Computed values

amorphous indium gallium zinc oxide with an atomic ratio of In:Ga:Zn = 2:1:3, In atom (bonded to 6 O; 3.59 Å from the defect) at an O vacancy (charge +2; the missing O was bonded to 1 In and 2 Zn; nearest metals Zn at 2.2 Å, Zn at 2.3 Å, In at 2.4 Å, Zn at 3.1 Å and In at 3.1 Å) by LAK on r2SCAN geometries (remark: such values missed their lab check, which had only other elements; a learned potential made the glass) => quadrupole coupling C_Q of ¹¹⁵In 196 MHz